Calculated properties

A neutral Li interstitial (Li_i) in orthorhombic ordered Si0.5Ge0.5 (#44) (32-atom supercell at +1.2% equibiaxial strain parallel to (110), Si-rich growth conditions) was studied in LDA (remark: doubtful: it includes the strain energy of another functional's geometry), where its defect formation energy equals 0.23 eV.
Within PBEsol, a neutral native N interstitial (N_i) in cubic CIn4N3 (#221) (32-site supercell, all Δμ = 0 relative to the elemental phases) is found to have a defect formation energy of 0.31 eV.
A neutral In-on-P antisite in In2PSb (P-4m2) (32-atom cell, from the pure elements) was studied in PBE (remark: doubtful: it includes the strain energy of another functional's geometry), where its defect formation energy equals 2.13 eV.
Within PET-OMat-S (machine-learned potential), a neutral Ge vacancy in Si3C2Ge (P3m1) (24-atom cell, from the pure elements) is found to have a defect formation energy of -0.39 eV.
A neutral native O interstitial (O_i) in orthorhombic dilithium metasilicate (#36) (48-site supercell, all Δμ = 0 relative to the elemental phases) was studied in PBEsol+D3 (remark: doubtful: it includes the strain energy of another functional's geometry), where its defect formation energy equals 1.62 eV.
Within revTPSS, a neutral Ti vacancy in TiWAl6 (P4/mmm) (32-atom cell, from the pure elements) (remark: doubtful: it includes the strain energy of another functional's geometry) is found to have a defect formation energy of 3.08 eV.
A neutral O vacancy (next to 2 W) in IrWO5 (Amm2) (28-atom cell, from the pure elements) was studied in r2SCAN+rVV10 (remark: doubtful: it includes the strain energy of another functional's geometry), where its defect formation energy equals 5.14 eV.
Within LDA, neutral antisite Se on the S sublattice (SeS) in trigonal ordered WS0.5Se1.5 (#156) (24-site supercell, all Δμ = 0 relative to the elemental phases) (remark: doubtful: it includes the strain energy of another functional's geometry) is found to have a defect formation energy of 0.82 eV.